Relaxed structures from a DFT study of these cases:
- solid Hf(C15H28N3)(NMe2)3 (C15H28N3 has SMILES CN(C)C(=NC1CCCCC1)[N-]C1CCCCC1); molecular crystal, hypothetical packing copied from the Ti analogue
- gaseous Hf(C15H28N3)(NMe2)3 (C15H28N3 has SMILES CN(C)C(=NC1CCCCC1)[N-]C1CCCCC1); hypothetical packing copied from the Ti analogue

They can include metastable forms, forms that only their symmetry keeps from distorting, and reference structures, such as a clean host or a free molecule. Many lattices were held, and may come from another functional.

The crystal (HfC21H46N6), relaxed in rev-vdW-DF2 with the lattice free:
{"group": "P2_1/c", "cell": {"a": 12.679, "b": 11.126, "c": 18.394, "beta": 106.55}, "sites": [["C", "4e", 0.0056, 0.5203, 0.6932], ["C", "4e", 0.0444, 0.1947, 0.7467], ["C", "4e", 0.0557, 0.1574, 0.5205], ["C", "4e", 0.0658, 0.2173, 0.0564], ["C", "4e", 0.1119, 0.1263, 0.0109], ["C", "4e", 0.1641, 0.5977, 0.1843], ["C", "4e", 0.1661, 0.1162, 0.5104], ["C", "4e", 0.2131, 0.209, 0.4665], ["C", "4e", 0.2251, 0.1675, 0.0051], ["C", "4e", 0.2304, 0.6978, 0.5527], ["C", "4e", 0.2576, 0.6926, 0.866], ["C", "4e", 0.2829, 0.5352, 0.4782], ["C", "4e", 0.3117, 0.5698, 0.8652], ["C", "4e", 0.3344, 0.7188, 0.4198], ["C", "4e", 0.3346, 0.5252, 0.6186], ["C", "4e", 0.3429, 0.2463, 0.7548], ["C", "4e", 0.3564, 0.5593, 0.2167], ["C", "4e", 0.4204, 0.5826, 0.8453], ["C", "4e", 0.4412, 0.2332, 0.8869], ["C", "4e", 0.4448, 0.7089, 0.4012], ["C", "4e", 0.4984, 0.6677, 0.9008], ["H", "4e", 0.0012, 0.1638, 0.6883], ["H", "4e", 0.0064, 0.66, 0.0357], ["H", "4e", 0.0144, 0.7484, 0.2341], ["H", "4e", 0.0145, 0.6866, 0.4385], ["H", "4e", 0.0259, 0.0921, 0.5553], ["H", "4e", 0.0264, 0.5569, 0.3443], ["H", "4e", 0.056, 0.1181, 0.9527], ["H", "4e", 0.0568, 0.0161, 0.2485], ["H", "4e", 0.0623, 0.5713, 0.6682], ["H", "4e", 0.0858, 0.5733, 0.1953], ["H", "4e", 0.1134, 0.2472, 0.2433], ["H", "4e", 0.1172, 0.0364, 0.0371], ["H", "4e", 0.1214, 0.2219, 0.1148], ["H", "4e", 0.1568, 0.0283, 0.4812], ["H", "4e", 0.158, 0.2184, 0.408], ["H", "4e", 0.1585, 0.5712, 0.125], ["H", "4e", 0.1675, 0.6792, 0.5825], ["H", "4e", 0.1707, 0.6977, 0.1864], ["H", "4e", 0.1804, 0.6837, 0.8822], ["H", "4e", 0.1883, 0.732, 0.496], ["H", "4e", 0.2253, 0.1022, 0.567], ["H", "4e", 0.2348, 0.7321, 0.8084], ["H", "4e", 0.2549, 0.5088, 0.8251], ["H", "4e", 0.2703, 0.017, 0.1404], ["H", "4e", 0.279, 0.1809, 0.0638], ["H", "4e", 0.2815, 0.2015, 0.7079], ["H", "4e", 0.286, 0.7321, 0.085], ["H", "4e", 0.2937, 0.1795, 0.4615], ["H", "4e", 0.3182, 0.1579, 0.2561], ["H", "4e", 0.3279, 0.5276, 0.922], ["H", "4e", 0.3474, 0.5288, 0.1575], ["H", "4e", 0.3532, 0.7451, 0.9782], ["H", "4e", 0.3793, 0.5907, 0.6613], ["H", "4e", 0.3804, 0.656, 0.2187], ["H", "4e", 0.3934, 0.0437, 0.1125], ["H", "4e", 0.4035, 0.6196, 0.7871], ["H", "4e", 0.4227, 0.2461, 0.7408], ["H", "4e", 0.4234, 0.1771, 0.6138], ["H", "4e", 0.4258, 0.5094, 0.2545], ["H", "4e", 0.4269, 0.1719, 0.4005], ["H", "4e", 0.4296, 0.6671, 0.3447], ["H", "4e", 0.452, 0.18, 0.9389], ["H", "4e", 0.4593, 0.0058, 0.3448], ["H", "4e", 0.4801, 0.7321, 0.6283], ["H", "4e", 0.4807, 0.1282, 0.5415], ["H", "4e", 0.4999, 0.6481, 0.4426], ["Hf", "4e", 0.2458, 0.0496, 0.8358], ["N", "4e", 0.0836, 0.0947, 0.7977], ["N", "4e", 0.2563, 0.5395, 0.238], ["N", "4e", 0.2753, 0.0831, 0.9636], ["N", "4e", 0.2817, 0.6011, 0.4157], ["N", "4e", 0.2896, 0.5877, 0.5473], ["N", "4e", 0.3515, 0.1853, 0.8261]]}

A free molecule (21 C, 46 H, 1 Hf and 6 N atoms), relaxed in rev-vdW-DF2:
74
pbc="F F F"
H 0.006 2.574 2.279
H 0.925 4.037 1.798
H 1.649 2.85 2.924
H 3.644 2.082 1.392
H 3.1 3.557 0.542
H 3.209 2.016 -0.349
H -3.755 -1.355 -2.78
H -2.259 -0.412 -3.046
H -3.723 0.383 -2.39
H -4.476 -0.263 -0.075
H -3.461 -1.399 0.859
H -4.407 -1.982 -0.54
H 0.151 -3.992 1.857
H -0.346 -4.012 0.142
H -1.575 -4.171 1.431
H -1.288 -0.611 2.432
H -2.146 -2.139 2.791
H -0.428 -1.952 3.24
H 1.86 -2.103 -3.198
H 1.592 -0.446 -2.581
H 0.701 -1.029 -4.025
H -1.048 -2.751 -3.724
H -1.484 -3.26 -2.07
H 0.052 -3.818 -2.805
H -3.841 3.032 -2.123
H -3.805 4.795 -1.94
H 4.88 -3.156 2.682
H 3.132 -3.38 2.486
H -1.32 4.757 -1.766
H -1.831 3.967 -3.266
H -2.854 4.571 0.349
H -4.365 3.656 0.233
H 4.598 -0.683 2.65
H 3.575 -1.385 3.913
H 5.02 -2.05 0.456
H 4.273 -3.645 0.286
H -1.575 1.718 -2.209
H -0.053 2.625 -2.077
H -3.089 1.527 -0.098
H -2.576 2.32 1.403
H 2.309 0.328 2.597
H 1.583 -1.278 2.393
H 1.996 -2.614 0.245
H 3.012 -1.914 -1.026
H -0.615 3.282 0.227
H 3.519 0.022 0.417
N 1.56 2.205 0.923
N -2.658 -0.874 -1.025
N -0.783 -2.215 1.153
N 0.031 -1.79 -2.155
N -0.463 1.17 0.17
N 1.426 -0.03 0.007
C 1.002 2.96 2.032
C 2.951 2.466 0.618
C -3.113 -0.548 -2.363
C -3.792 -1.138 -0.157
C -0.634 -3.656 1.144
C -1.177 -1.71 2.456
C 1.09 -1.32 -3.025
C -0.639 -2.953 -2.71
C -3.289 3.866 -1.649
C 3.977 -2.712 2.231
C -1.847 3.87 -2.168
C -3.323 3.689 -0.127
C 3.711 -1.324 2.82
C 4.117 -2.638 0.708
C -1.104 2.601 -1.738
C -2.58 2.421 0.302
C 2.483 -0.676 2.173
C 2.889 -1.987 0.066
C -1.139 2.412 -0.212
C 2.622 -0.591 0.642
C 0.88 1.132 0.374
Hf -0.663 -0.932 -0.428
